| Formula | Theory | Remark | Nearest Pt neighbor distance at the minimum-energy binding site [Å] | Height above the topmost atom of the clean surface at the most stable adsorption site [Å] | QTAIM (Bader) charge at the minimum-energy site [e] | Adatom local spin magnetic moment, magnitude, by Hirshfeld analysis at the energetically most favorable site [μ_B] | E_hcp − E_fcc [eV] |
|---|---|---|---|---|---|---|---|
| Au/Pt(111) (single adatom, 1.5% biaxial compression) | r2SCAN+rVV10 | the program warned about an electronic state | 2.66 | 2.07 | 0.04 | 0.00 | 0.108 |